Simulation summary

RbLi2PS4 [I-42m] was studied in DFT-PBEsol, where its hole mass (harmonic mean over directions) equals 1.951 m_e, its shear modulus (Hill average) equals 15.32 GPa, its Young's modulus (Hill average) equals 39.38 GPa, its elastic constant C11 equals 56.30 GPa and its elastic constant C12 equals 29.97 GPa.
Within DFT-r2SCAN, Cu2B2S3Se [C2] ((001) biaxial strain, ε = +1%) is found to have a lattice constant a of 10.54 Å, a lattice constant b of 5.064 Å, a lattice constant c of 5.085 Å, a density of 4.510 g/cm³, a mean distance to the nearest neighbour of 2.050 Å and a shortest distance from Cu to its first shell of neighbours of 2.257 Å.